Simulation summary

[r2SCAN] trigonal Ni₄Eu₃Ca [P3m1]: calculated band gap Eg = 0.0 eV